Computed values

- baddeleyite-type HfO$_{2}$, C$_\text{O}$–Cu$_\text{i}$ complex: r2SCAN meta-GGA (remark: C_O–Cu_i(+5) may not be converged; a level of C_O–Cu_i may be missing) binding energy of the complex ((C$_\text{O}$–Cu$_\text{i}$)$^{•••••}$ formed from C$_\text{O}^{••••}$ + Cu$_\text{i}^{•}$, > 0 is attractive) 0.09 eV